At the DFT (r2SCAN) level, Mg₃Zn [P6₃/mmc, no. 194] shows a heat of formation of -0.03 eV atom⁻¹. As measured, CaMoO3 (Pnma) has a formation enthalpy of -299.4 kcal/mol (298 K). According to r2SCAN+U, CaMoO3 [Pnma] has a heat of formation of -2.63 eV atom⁻¹. According to DFT (r2SCAN), BaCu₃Ni₂ [P6/mmm, no. 191] has a heat of formation of 0.08 eV atom⁻¹. At the r2SCAN+rVV10 level, CdO₆PtTe [P3̄1c, no. 163] shows a heat of formation of -1.10 eV atom⁻¹. According to r2SCAN+U, Co₃O₆Te [C2/c, no. 15] has a heat of formation of -1.30 eV atom⁻¹. At the DFT (r2SCAN) level, Al₅FeHo [P4/mmm, no. 123] shows a heat of formation of -0.37 eV atom⁻¹. According to r2SCAN+rVV10, Tl4SeI2 [Pbam] has a heat of formation of -0.55 eV atom⁻¹. At the optB86b-vdW level, BrTe [C2/m, no. 12] shows a heat of formation of -0.22 eV atom⁻¹.